Simulation summary

We ran DFT (r2SCAN) on amorphous Fe73B14Sc13 (remark: a learned potential made the glass) and found that its density is 6.46 g/cm³.
We ran r2SCAN with HSE06's shift on In14Ge25Te29Se32 glass (at.%) (remark: a learned potential made the glass) and found that its refractive index at 1550 nm is 3.459.